Calculated properties

Compound, Space group, System, Method, Remark, Result
rhombohedral LAO, -, "vacancy–Mg complex (Va_Al–Mg_Al), charge -2", r2SCAN meta-GGA, such values missed their lab check, "initial-state O 1s BE shift vs. pristine bulk (one atom, 1.0 Å from defect center) 1.80 eV; mean O 1s BE shift vs. defect-free bulk in the initial-state approximation (2 atoms 2.5 Å from the defect centre, lower-valued of 2 groups at this distance) -0.33 eV; initial-state chemical shift of the oxygen 1s binding energy, referenced to the perfect lattice, for the atom with the higher value of 2 distinct kinds lying 2.5 Å from the centre of the defect 2.18 eV; initial-state chemical shift of the oxygen 1s binding energy, referenced to the perfect host, for the atom with the 3rd highest value among 3 distinct kinds located 2.7 Å from the centre of the defect -1.07 eV; initial-state ΔEB(O 1s) w.r.t. perfect crystal (one atom at r = 2.7 Å from defect center, 2nd highest value of 3 site types at this r) -0.86 eV; initial-state O 1s BE shift vs. pristine bulk (one atom at 2.7 Å from the defect center, highest-valued of 3 distinct environments there) -0.30 eV"
Mg_3 on monolayer h-BN, -, "lowest form found, unreacted with the surface", DFT (PBEsol), the same calculation in r2SCAN+rVV10 missed its lab check, "island binding energy per atom with respect to well-separated adatoms (> 0 if bound) 0.23 eV; single-atom removal energy, referenced to an isolated adatom on the surface 0.52 eV; excess energy per atom relative to the bulk metal 1.42 eV; mean adsorption energy per atom relative to free atoms (positive = exothermic) 0.30 eV"
amorphous In2O3, -, "In atom (bonded to 6 O at 2.05 to 2.39 Å), defect-free, quenched sample 6", r²SCAN with semicore states, "such values missed their lab check, which had only other elements; a learned potential made the glass", QCC C_Q for In-115 -281 MHz
otherwise H-covered Si(001)-2×1, -, "reaction SnH3* + H* → SnH2* + H2(g) (elimination from an adsorbed fragment; the group's H leaves with the other site's H) at the two atoms of one dimer (Si-SnH3 and Si-H), 2.36 nm² cell", r²SCAN+rVV10, the path's product lies well above the lowest, change in zero-point energy on reaction to the separated products -0.15 eV
NiSi2, Fm-3m, Ir on Ni's site, optB86b-vdW on r²SCAN geometries, not checked against measurements, heat of solution of iridium (references: bulk Ir and bulk Ni) -0.58 eV
"O vacancy in the interface region of SiO2 on Si(001), model 3", -, "1.8 Å into the amorphous SiO2 from interface 1, at a site bonded to 2 Si, Fermi level at the VBM of Si, against O2 molecules", HISS, one site in one model; not checked against measurements, defect formation energy in charge state 0 5.44 eV
monoclinic hafnia, P2_1/c, "Cu–N complex (Cu_i–N_O), charge 0, on the O site with 4 Hf at 2.14 to 2.25 Å", r2SCAN meta-GGA, "such values missed their lab check, which had only other elements; the frozen core may make Hf's shifts 10 to 20% too large", "initial-state Hf 4f BE shift vs. pristine bulk (one atom, 2.2 Å from defect center) -0.32 eV; hafnium 4f initial-state core-level shift (CLS) in binding energy with respect to the pristine crystal, for the one atom with the lower value among 2 inequivalent types 2.3 Å from the center of the defect -0.25 eV; initial-state chemical shift of the hafnium 4f binding energy, referenced to the perfect lattice, for the atom with the higher value of 2 distinct kinds lying 2.3 Å from the centre of the defect -0.10 eV; initial-state Hf 4f BE shift vs. pristine bulk (one atom, 3.1 Å from defect center) -0.14 eV; initial-state Hf 4f BE shift vs. pristine bulk (one atom, 3.6 Å from defect center) 0.14 eV"
Cd-doped wurtzite ZnS with Cd on 16.7% of cation sites, -, "stress-free, one quasi-random Zn40Cd8S48 cell, lowest unconstrained path found for polarization reversal in 48 formula units", DFT (PBEsol), not checked against measurements, energy barrier for polarization reversal 76.1 meV per formula unit
Hf, P63/mmc, "Ni migration by the vacancy mechanism, on Hf's site, paired with a vacancy of Hf", RPBE on r²SCAN geometries, the same calculation in r2SCAN missed its lab check on differences between solutes, "activation energy for diffusion including vacancy formation, thermal equilibrium vacancies 2.78 eV; Q at fixed vacancy concentration 0.53 eV"
"hydroxylated α-cristobalite SiO2(101) (single silanols, 4.9 OH/nm²)", -, "reaction In-O-H* + ZnEt2 → In-O-ZnEt* + C2H6 (next cycle's ligand exchange; following O-H* + InMe3 → O-InMe2* + CH4 and then O-InMe2* + H2O → O-InMe(OH)* + CH4 and then O-InMe(OH)* + H2O → O-In(OH)2* + CH4; the grafted In is bonded to one O and one OH of the surface), 1.63 nm² cell", r²SCAN+rVV10, the starting surface has a lower form, highest occupied level of the slab relative to the vacuum level before the reaction -7.62 eV; lowest unoccupied eigenvalue of the slab prior to the step (E_vac = 0) -2.60 eV; change in the slab's outward dipole per supercell on going from the initial surface to the saddle point -0.14 e Å
monoclinic zirconium dioxide, P2_1/c, "As-on-O substitution (As_O), on the O site with 3 Zr neighbours at a mean 2.09 Å, net spin 0 μB at charge +3 and 1 μB at charge +2, in a metastable form at charge +3", DD-r²SCAN, it has rearranged away from the named sites; one charge is never the lowest (negative U); the host also self-traps holes; such values missed their lab check, vertical emission energy for radiative hole capture at charge state +2 1.53 eV; Franck-Condon photoionization energy for hole release from charge +3 4.69 eV
SiH3SiH2SiH2 adsorbed on Si-terminated tetragonal WSi2(112) precovered with 4.0 N(CH3)2 per nm², -, 1.24 nm² cell, rev-vdW-DF2, -, net charge of the adsorbed species by Bader analysis -0.09 e; Δφ on adsorption 0.32 eV; highest harmonic wavenumber of the adsorbate 2172 cm-1
aluminum nitride, -, "O–C complex (O_N–C_N), charge +1, spin 1/2, about C1 symmetry, nucleus: Al with 3 N at 1.86 to 1.89 Å and 1 C at 2.04 Å, 2.04 Å from the atom with the most spin", PBEsol on HSE06 geometries, the isotropic part lacks core polarization, isotropic hyperfine parameter a for ²⁷Al 40.7 MHz; ²⁷Al dipolar hyperfine coupling b (A∥ = a_iso + 2b) 15.7 MHz
gas-phase formation of Pt(CH3O)2(CO)2 and HCl from Pt(CH3O)Cl(CO)2 and CH3OH by protonolysis, -, -, CCSD(T)//ωB97X-D3(BJ), "the same calculation in ωB97M-V missed its lab check on activation energies; a lower saddle may exist; its basis overbinds saddles with such heavy atoms, so the barrier is probably too low", enthalpy of the singlet transition state for step 1 of 2 relative to the separated reactants at 298 K 53.4 kJ/mol
"free-standing wz-ZnO(0001) (bulk space group P6_3mc, thickness of 6 cation layers)", -, bare, r²SCAN+rVV10, not checked against measurements; the relaxation didn't fully converge; it may have no barrier to the lower form; only metastable, "polar displacement at the film centre normalised to bulk, projected on the bulk polarisation direction 61 %; in-plane cation–anion polar displacement magnitude δ∥ at the film center 0.001 Å; cation off-centring towards the positive face, measured relative to the anions at the film centre 0.378 Å"
bare (0001) surface of hexagonal La2O3, -, "reaction La* + 3 Htfac(g) → La vacancy holding 3 H + La(tfac)3(g) (tfac = trifluoroacetylacetonate) at a top La atom (originally bonded to 6 O), 1.20 nm² cell", HSE06-D3(BJ)//r²SCAN+rVV10, r2SCAN+rVV10 missed its lab check on which materials etch, overall reaction energy per atom removed -1.96 eV